Simulation summary

With HSE06, we obtain for La3RuSb (space group Pm-3m) a θD from elastic constants of 193.8 K. With r2SCAN, we obtain for Ni2In2Sb (space group No. 164) (remark: without LO-TO splitting) a highest optical phonon frequency at Γ of 178 cm-1. Calculations on α-cobalt metal (space group No. 194) (under uniaxial strain of +1% in the [1-100] direction) with PET-OMat-S (machine-learned potential) yield a lowest optical phonon frequency at Γ (imaginary shown as negative) of 151.8 cm-1. Calculations on BaCa2LaCu (space group P4/mmm) with PBEsol yield a density of states N(E) averaged over approximately EF ± 0.2 eV of 1.200 states/eV per atom, a polycrystalline shear modulus in the Voigt-Reuss-Hill approximation of 13.49 GPa, a modulus of elasticity (Hill average) of 34.17 GPa, an elastic modulus C11 of 46.25 GPa, an elastic modulus C12 of 9.07 GPa and an elastic modulus C13 of 14.51 GPa. Calculations on YAgSe2 (space group No. 113) with r2SCAN+D3(BJ) yield a volume per atom of 24.1 Å3/atom. Calculations on Pb4CGe3 (space group Amm2) with PET-OMAD-S (machine-learned potential) (remark: without LO-TO splitting) yield a highest optical phonon frequency at Γ of 687 cm-1. Calculations on Cd2HgZn3Te6 (space group P3m1) with HSE06 yield a volume per atom of 32.1 Å3/atom. Calculations on Mg2HfO4 (space group No. 227) with PET-MAD-S 1.6 (machine-learned potential) yield a directionally averaged lattice thermal conductivity κL at 300 K of 16.82 W/m·K and an average lattice thermal conductivity of the isotopically pure crystal at 300 K of 17.06 W/m·K.